DFT results

Formula & Symmetry & Case & Functional & Remark & E_surf [J/m2] \\
\hline
Ac3AsS3 & R3c & (13-41) surface & r2SCAN & - & 0.86 \\
(101) LiMnPd14S16 surface & C2 & - & r2SCAN & - & 0.79 \\
(0001) ErCl2 surface & R3m & - & r2SCAN+D4 & - & 0.08 \\
Ag2W5S12 & P2 & (012) surface & r2SCAN+rVV10 & may be polar & 0.76 \\
(2-1-11) Ca7Bi2TeI6 surface & P-31m & - & r2SCAN & - & 0.33 \\
Ga7Al8SbAs16 & R3m & (11-20) surface & r2SCAN & - & 0.66 \\
(011) Rb4NaTiWO3F9 surface & Pm & - & r2SCAN & - & 0.24 \\
Ba6Ca2ZnSe3O18 & P-3m1 & (01-12) surface & r2SCAN & - & 0.97 \\